First-principles data

Hf3Nb5C5N3 (Amm2) / DFT-r2SCAN (remark: doubtful: the cell and its end members may not have kept one structure) / formation energy referenced to the Amm2 phases of Hf$_3$Nb$_5$N$_8$ and Hf$_3$Nb$_5$C$_8$: -35.94 meV/atom